Simulation summary

hexagonal TlGaS2 in P-6m2 by r²SCAN+D3(BJ)-ATM+SOC → volume 24.6 Å³/atom
In6Ga2Se5S3 in Pm, -1.6% biaxial strain in the (001) plane by PET-OMat-S+D3(BJ) (machine-learned potential) → volume 26.5 Å³/atom